{"compound": "C2H8CdN4O8Re2S2", "space_group": "P21/c", "method": "r2SCAN+rVV10", "main component Vzz of the EFG tensor at Cd [×10²¹ V/m²]": -17.2, "asymmetry parameter of the electric field gradient at Cd": 0.29, "main component Vzz of the EFG tensor at Re [×10²¹ V/m²]": -6.81, "asymmetry parameter of the electric field gradient at Re": 0.91, "magnitude of CQ(Re) [MHz]": 320, "maximum rhenium nuclear quadrupole resonance (NQR) frequency [MHz]": 85.8}
{"compound": "YIr2P", "space_group": "I41/amd", "method": "r²SCAN", "shortest Ir–P bond length [Å]": 2.24, "shortest Y–Ir bond length [Å]": 2.97}
{"compound": "La2GeSb4", "space_group": "P-4m2", "method": "r2SCAN+rVV10", "calculated band gap [eV]": 0.00}
{"compound": "Ag5GaAl", "space_group": "Cmcm", "method": "r²SCAN", "σ_abs/V for a small spherical nanoparticle in water at λ = 400–700 nm [μm²/μm³]": 17, "σ_abs/V for a small spherical nanoparticle in water at λ = 700–1350 nm [μm²/μm³]": 3.2}